[PBEsol] ScMoC2 (space group P6_3/mmc): elastic stiffness constant C33 = 415.1 GPa, elastic stiffness constant C44 = 80.44 GPa, polycrystalline Poisson's ratio ν (Hill average) = 0.309, longitudinal wave velocity of the polycrystalline aggregate = 8.043 km s⁻¹, polycrystalline shear wave velocity = 4.229 km s⁻¹, elastic-constant Debye temperature TD = 636.3 K